Calculated properties

Formula	Space group	System	Functional	Remark	Result
VPd3	Fmmm	-	PBE	-	mean density of states in a window of roughly ±0.4 eV centred on EF 0.892 states/eV per atom; highest spin magnetic moment among all atomic sites 1.096 Bohr magnetons
Li2PbGa	P4/mmm	-	PET-OMAD-S (machine-learned potential)	-	G_VRH 17.16 GPa; modulus of elasticity (Hill average) 44.13 GPa; C11 62.87 GPa; C12 11.22 GPa; C13 26.66 GPa; C33 55.45 GPa
Sc3SnN	Pm-3m	-	PBEsol	without LO-TO splitting	ω_max(Γ) 495 cm⁻¹
Al3Cu4Ru3	Pm	external pressure of 10 GPa	PBEsol	-	mean density of states in a window of roughly ±0.2 eV centred on EF 0.509 states/eV per atom
TiHfO4	P-4m2	-	PET-OMat-S (machine-learned potential)	-	atomic volume 10.7 Å³/atom
GeSe	-	sheet, +1.2% uniaxial strain along a shortest lattice vector	LDA	-	EA 3.74 eV
Fe2AsCl	-	free-standing 2D crystal, uniaxial strain of +1.6% parallel to the shortest primitive vector	PBE	-	calculated band gap Eg 0.00 eV
InCu	R-3m	-	PET-OMAD-S (machine-learned potential)	-	relative energy E_rel (reference: P4/mmm structure) 21.62 meV/atom
Sb2B3N5	R3m	external pressure of 2.5 GPa	PBEsol	-	ΔV/V0 -1.390 %
CoPd	P-6m2	-	PBEsol	-	mean density of states in a window of roughly ±0.2 eV centred on EF 1.003 states/eV per atom; ⟨vF⟩ 3.400 10⁵ m/s; spin polarisation near the Fermi level -72.90 %
InNi2Lu2	P4/mbm	-	PBE	-	highest spin magnetic moment among all atomic sites 0.000 Bohr magnetons
NiRb2F5	Cmcm	-	r2SCAN	-	calculated lowest unoccupied minus highest occupied band energy on the Brillouin-zone sampling grid (can exceed the band gap, 0 if smaller than 0.1 eV) 1.53 eV
YbH2	Pnma	+2% uniaxial strain along [100]	PBEsol	-	total (electronic + ionic) dielectric constant 9.2
SnTiPb2O6	P4/mmm	-	PBEsol	-	mass density 8.799 g/cc; mean nearest-neighbor separation 2.132 angstrom; lattice parameter a 4.006 angstrom; lattice parameter c 7.962 angstrom; average distance from the Pb site to its 12 nearest neighbors 2.827 angstrom
Zr2HfSiO8	I-42m	-	PBEsol	-	direction-averaged hole mass mh (harmonic mean) 1.981 m_e
SnRuPb2O6	P4/mmm	-	PBE	-	formation energy per atom -1.12 eV atom⁻¹
BiCuNF	P3m1	-	r2SCAN	-	electron effective mass 0.75 m_e
RbTe2Se6	R-3m	-	r2SCAN	-	atomic volume 35.2 Å³/atom
Nb3TaN4	P-6m2	+1.5% isotropic strain within the (0001) plane	PBE	-	calculated band gap Eg 0.00 eV
MgHgSeTe	Pmm2	-	PBEsol	-	mass density 5.852 g/cc; mean nearest-neighbor separation 2.662 angstrom; lattice parameter a 4.451 angstrom; unit-cell edge length b 4.472 angstrom; lattice parameter c 6.151 angstrom; average distance from the Mg site to its 4 nearest neighbors 2.681 angstrom
Mo2SSe2Te	P3m1	-	PBE+D3(BJ)	-	formation energy per atom -0.64 eV atom⁻¹
Al7Ni	P-6m2	(0001)-plane biaxial strain: +2.25%, cell clamped out of plane	PBEsol	-	mean density of states in a window of roughly ±0.2 eV centred on EF 0.396 states/eV per atom; energy relative to the unstrained structure 9.170 meV/atom; average in-plane stress (tensile positive) 4.096 GPa
CsAu	Pm-3m	on the lattice of RbAu	r2SCAN	without LO-TO splitting	ω_max(Γ) 76 cm⁻¹
MoNbSe4	-	free-standing 2D crystal	r2SCAN	-	mean density of states in a window of roughly ±0.2 eV centred on EF 0.569 states/eV per atom